Simulation summary

ScAgGa (P-62m) by MACE-MPA-0 (machine-learned potential) (remark: without LO-TO splitting) -> highest Γ-point phonon frequency 197 cm-1
Sc3RuAl3Sn2 (P-62m), (10-10) surface, 12.0 Å film by PBEsol+DMFT -> max. long-lived d moment (PM state) 0.056 Bohr magnetons, maximum instantaneous local moment of a d shell 1.426 Bohr magnetons, quasiparticle mass enhancement 1.015
Ag2Sn, (100)-oriented film, about 7 Å thick by PBEsol -> WF 4.34 eV
TeO2 (1 0 0) (Ima2, No. 46), 10.4 Å film by LAK (remark: doubtful: it includes the strain energy of another functional's geometry) -> surface energy σ 0.51 J m-2
TaWMo4Al2 (R-3m, No. 166) by PET-MAD-S 1.6 (machine-learned potential) -> heat of formation -0.07 eV/atom
LiFeC2O6 (R-3, No. 148), S substituting for O (SO), 1 in 24 by B1WC (remark: not the ground state) -> computed largest gap near EF 1.878 eV, computed energy separation between the highest filled and lowest empty states 1.878 eV, net spin magnetization integrated over the cell 16 Bohr magnetons, highest spin moment of any atom 4.189 Bohr magnetons
SrCuF4 (I4/mcm, No. 140), Mn substituting for Cu (MnCu), 1 in 4 by LDA (remark: doubtful: the moment doesn't fit the electron count, so bands are partly filled on this k-mesh) -> net spin magnetization integrated over the cell 5.811 Bohr magnetons, highest spin moment of any atom 4.225 Bohr magnetons
As2Se3, sheet by HSE06 -> electron affinity 4.31 eV